Pt3W (Pm-3m) / CHGNet 0.3.0 (machine-learned potential) (remark: without LO-TO splitting) / highest zone-center phonon: 119 cm-1
Pb2GeSn (P3m1), -1.6% biaxial strain in the (0001) plane / PET-OMat-S (machine-learned potential) / lowest optical phonon at the zone centre (negative if imaginary): 11.43 cm⁻¹
In3Sn (Pmmn) / PET-OMAD-S (machine-learned potential) (remark: doubtful: it relaxed to a cell whose proportions differ from the given one's by over 8%; without LO-TO splitting) / highest zone-center phonon: 110 cm-1
PdLa2Si3 (Pmm2) / HSE / elastic Debye temperature: 364.9 K
MgBaAsBr (P4/nmm), (110)-plane biaxial strain: +2% / GGA-PBEsol / static dielectric constant: 20.1
rock-salt MgSe (Fm-3m), +1.2% uniaxial strain along [001] / HSE / theoretical smallest direct gap: 3.460 eV [experiment: unstrained MgSe (zinc blende, F-43m): band gap = 4.05 eV (300 K)]
K2SCl6 (C2/m) / GGA-PBEsol / static dielectric constant: 10.3
K3O4Cl (I4/mmm) / HSEsol (remark: without LO-TO splitting) / highest zone-center phonon: 1302 cm-1
lanthanum indate (P63/mmc) / r²SCAN (remark: without LO-TO splitting) / highest zone-center phonon: 636 cm-1
Ta2BiInO8 (P-1) / WC (remark: doubtful: it includes the strain energy of another functional's geometry) / formation energy: -2.39 eV/atom
WMoNaCs3O8 (P3m1) / HSE (remark: without LO-TO splitting) / highest zone-center phonon: 961 cm-1
delafossite CuAlO2 (R-3m) / HSE06+BSE / binding energy of the lowest direct exciton: 0.572 eV / energy of the lowest bright exciton: 3.586 eV / refractive index at 589 nm with excitons: 2.465
NbTaVC3 (P4mm) / PET-OMat-S (machine-learned potential) (remark: without LO-TO splitting) / highest zone-center phonon: 711 cm-1
Pb2Mn (I4/mcm), lattice parameters set to MnSn2 values / DFT-LDA / density of states within about 0.4 eV of the Fermi level: 0.800 states/eV per atom / spin polarisation near the Fermi level: -23.67 % / largest spin moment on one atom: 2.789 μB
ZnMnIn2F6 (Fm-3m) / MACE-MPA-0 (machine-learned potential) / shear modulus (Hill average): 27.57 GPa / Young's modulus (Hill average): 72.77 GPa / elastic constant C11: 105.3 GPa / elastic constant C12: 48.36 GPa / elastic constant C44: 26.98 GPa / Poisson's ratio (Hill average): 0.320
Al2S2Se (I41md) / PET-OMAD-S (machine-learned potential) / formation energy: -0.98 eV/atom
MoN2F4 (P-1), +1.6% uniaxial strain along [100], other dimensions held / r2SCAN+rVV10 / largest spin moment on one atom: 1.198 μB
AlNiCrTi (F-43m), under uniaxial strain of -2.4% in the [001] direction / HSE / theoretical band gap: 0.20 eV
NbCr2C2 (R-3m), +0.75% uniaxial strain along [1-100] / r²SCAN / lowest optical phonon at the zone centre (negative if imaginary): 133.9 cm⁻¹
PrAgGa2Al (I-4m2) / GGA-PBEsol / volume: 19.3 Å³/atom
TlSrO6I (P312) / r²SCAN / lowest optical phonon at the zone centre (negative if imaginary): 56.26 cm⁻¹ / mean electronic relative permittivity: 3.543 / long-wavelength refractive index (mean over directions): 1.882
AlIn3P2Sb2 (Pm) / HSE12s / theoretical band gap: 0.64 eV
Mg3HgTe4 (P-43m) / PET-OMat-S+D3(BJ) (machine-learned potential) (remark: without LO-TO splitting) / highest zone-center phonon: 269 cm-1
HfTaGaC (P-3m1), -1% biaxial strain in the (11-20) plane / r2SCAN+SOC / volume: 14.9 Å³/atom